First-principles data

| formula | space group | case | method | result |
|---|---|---|---|---|
| Sm2US5 | Pnma, #62 | at 300 K | DFT (r2SCAN) | lattice thermal conductivity 2.2 W/(m K); isotopically pure lattice thermal conductivity 2.3 W/(m K); lattice thermal conductivity in 100 nm grains 1.6 W/(m K); lattice thermal diffusivity 1.3 mm²/s; isochoric heat capacity 1.73 MJ/(m³ K); heat capacity weighted anharmonic linewidth percent of frequency 2.4 |
| Au<sub>2</sub>TeS | Cm | at 600 K | r²SCAN+rVV10 | lattice thermal conductivity (a) 0.83 W/(m K); lattice thermal conductivity (b) 3.8 W/(m K); lattice thermal conductivity (c) 2.1 W/(m K) |